DFT results

1. Ba₂ErCl₇ in P2₁/c, no. 14: r²SCAN+rVV10 splitting of the top two valence bands 0.00 eV
2. Sr₆SbAs₂P in P2₁/c, no. 14: r²SCAN+rVV10 splitting of the top two valence bands 0.00 eV